{"formula": "pristine (101) facet of anatase TiO2", "case": "surface Ti atom (bonded to 5 O, and to F of the adsorbate; 0.6 Å below the adsorbate-free surface's top heavy atom) beside reacted SiF4 (split into F3Si (on O and Ti) and F (on Ti)), coverage 0.86 per nm²", "xc": "HSE06 ΔSCF on r²SCAN+rVV10 geometries", "remark": "its lab check passed, but had no case like this; other products may be lower; less sure, as electrons probably drifted into a level that the hole pulls down; less sure for a transition metal in a compound", "Ti 2p3/2 BE shift from the substrate signal [eV]": 0.53}
{"formula": "AlN(10-10), with one NH2 on each top Al and one H on each top N", "case": "Ti atom (bonded to 4 Cl, and to 2 N of the surface) of intact adsorbed TiCl4, coverage 1.08 per nm²", "xc": "r²SCAN ΔSCF on r²SCAN+rVV10 geometries", "remark": "not checked against measurements; less sure, as electrons probably drifted into a level that the hole pulls down; less sure for a transition metal in a compound", "ΔEB(Ti 2p3/2) relative to Ti bound to 4 Cl in TiCl4(g) [eV]": -3.18, "screening contribution to the Ti 2p3/2 binding energy shift with respect to Ti bound to 4 Cl atoms in gaseous TiCl4 [eV]": -1.67}